First-principles data

GeSbSe (Pnna) by r2SCAN+D4 -> bulk elastic modulus 22 GPa